Simulation summary

According to vdW-DF3-opt1, the (110) tetragonal GaNiV surface (space group I4mm) (film thickness 7.5 Å) has a work function φ of 4.6 eV.
At the optPBE-vdW level, a slab cut parallel to the (100) plane of ZnCoIr2 (approx. thickness 9 Å, Ni instead of the outermost Co) shows a work function φ of 5.3 eV.
According to r²SCAN+rVV10, the (110) tetragonal Sn2Ir2Ca surface (space group P4/nmm) (film thickness 8.7 Å) has a work function φ of 4.3 eV.
At the AM05 level, the (010) monoclinic ordered Mg0.5Zn1.5Rh surface (space group P2_1/m) (film thickness 6.0 Å) shows a work function φ of 3.9 eV.
At the GGA-PBEsol level, the (110) tetragonal CoRuSc2 surface (space group P4/mmm) (film thickness 4.4 Å) shows a work function φ of 3.7 eV.
According to LDA, the (110) tetragonal ordered Mg0.5Zn0.5Pd surface (space group P4/mmm) (film thickness 4.2 Å) has a work function φ of 4.2 eV.
According to HISS, the (001) orthorhombic Rh5NbZr6 surface (space group Immm) (film thickness 13.7 Å) has a work function φ of 4.1 eV.
At the GGA-PBEsol level, a slab cut parallel to the (110) plane of Au2MnMg (thickness t ≈ 9 Å) shows a work function φ of 4.2 eV.
According to r²SCAN, the (100) tetragonal CoVSrP2 surface (space group I-4m2) (film thickness 3.8 Å) (remark: doubtful) has a work function φ of 4.1 eV.
At the GGA-PBEsol level, the (10-10) rhombohedral AuNiPd2 surface (space group R-3m) (film thickness 6.4 Å) shows a work function φ of 5.1 eV.
At the HSE12s level, the (110) tetragonal FeHf4Si surface (space group P4/mcc) (film thickness 9.0 Å) shows a work function φ of 3.3 eV.
According to LDA, the (10-10) hexagonal Ga3Pt2Sc3 surface (space group P-62m) (film thickness 18.3 Å) has a work function φ of 4.0 eV.
According to GGA-PBEsol, the (110) cubic AuLa2Ge surface (space group Fm-3m) (film thickness 10.5 Å) has a work function φ of 2.9 eV.
According to r²SCAN+rVV10, the (001) monoclinic Sn4Ni2Pd surface (space group C2/m) (film thickness 5.1 Å) has a work function φ of 4.5 eV.
At the HSE12 level, the (100) surface of CoAg3Cu2 (space group C2/m) (12.3 Å film) (remark: doubtful) shows a work function φ of 4.1 eV.
According to r²SCAN, the (101) tetragonal TiHf2Ge2 surface (space group P4/mbm) (film thickness 9.8 Å) has a work function φ of 3.8 eV.
According to rev-vdW-DF2, the (100) tetragonal FeYB surface (space group P4/nmm) (film thickness 8.8 Å) has a work function φ of 3.9 eV.
At the r²SCAN level, the (110) tetragonal Al4PdSi surface (space group I4_1/amd) (film thickness 4.2 Å) shows a work function φ of 4.5 eV.
At the r²SCAN+SOC level, the (001) tetragonal CuPt2 surface (space group I4/mmm) (film thickness 11.2 Å) shows a work function φ of 5.7 eV.
According to r²SCAN+rVV10, the (11-20) surface of MnNiSn (space group P63/mmc) (8.6 Å film) has a work function φ of 4.7 eV.
According to BEEF-vdW, the (100) orthorhombic CuAgLa2 surface (space group Pmn2_1) (film thickness 9.4 Å) has a work function φ of 3.3 eV.
According to GGA-PBEsol, the (11-20) rhombohedral ZrYPSe surface (space group R3m) (film thickness 3.8 Å) has a work function φ of 3.8 eV.
At the HSE level, the (11-20) rhombohedral Al4GaAg2 surface (space group R-3m) (film thickness 4.5 Å) shows a work function φ of 4.3 eV.
According to r²SCAN, the (110) tetragonal ZnCuIr2 surface (space group P4mm) (film thickness 5.7 Å) has a work function φ of 5.0 eV.
At the GGA-PBEsol level, the (100) tetragonal GaScY surface (space group P4/nmm) (film thickness 12.7 Å) shows a work function φ of 3.1 eV.
According to HSE, the (11-20) hexagonal Mo2CSi surface (space group P-6m2) (film thickness 5.9 Å) has a work function φ of 3.9 eV.
At the r²SCAN level, the (110) surface of Y3Cu2Al (space group P4/mmm) (9.7 Å film) shows a work function φ of 3.4 eV.
At the r²SCAN level, a 2D sheet of monoclinic MoNbS3Se (space group Pm) (4-layer slab) (remark: doubtful) shows a work function φ of 6.0 eV.
According to r²SCAN, the (110) tetragonal Ga3Ti2 surface (space group P4/m) (film thickness 4.4 Å) has a work function φ of 3.8 eV.
According to GGA-PBEsol, the (100) surface of CaCo2As2 (space group P4/nmm) (8.1 Å film) has a work function φ of 4.0 eV.
At the HSE level, the (110) tetragonal ordered W0.5Mo0.5Pt2 surface (space group P4/mmm) (film thickness 3.9 Å) shows a work function φ of 5.0 eV.
At the r²SCAN+SOC level, the (110) surface of Ba3MgAg2 (space group P4/mmm) (5.7 Å film) shows a work function φ of 2.2 eV.